H₂ adsorbed on Ru(101̄5) precovered with 1.8 dmbd per nm², 1.69 nm² cell, dmbd: 2,3-dimethylbutadiene
functional: r²SCAN+rVV10//rev-vdW-DF2
remark: the same calculation in rev-vdW-DF2 missed its lab check on clean surfaces; an adsorbed state may be short-lived; it may split as it lands; the clean surface's cell may differ in width
change in adsorption energy from the clean surface (positive if weaker): 0.06 eV